Simulation summary

When a free-standing 2D crystal of NbMoSe4 (C2/m) (1L) is calculated with r²SCAN+D3(BJ), the formation energy per atom is -0.8 eV per atom.
We ran r2SCAN on a (11-20)-oriented CoPt2Ni3 surface (P3m1) (film thickness 6.6 Å) and found that its total magnetic moment per atom is 0.9 μB/atom.
We ran HSE06 on Mg4ZrTi3O12 (P-1) and found that its ρ is 4.281 g/cm³, its mean nearest-neighbour (NN) spacing is 1.967 angstrom, its lattice constant a is 5.098 angstrom, its cell parameter along the b axis is 5.306 angstrom, its cell parameter along the c axis is 7.518 angstrom and its average distance from Ti to its 6 nearest neighbors is 1.957 angstrom.
We ran HSE06 on a (100)-oriented Li2TlMnBr6 surface (P-1) (film thickness 5.2 Å) (remark: doubtful: the cells may differ in a second way, such as a distortion that only some of them made, so their differences needn't come from the stated change) and found that its valence band maximum below the vacuum level is 6.5 eV.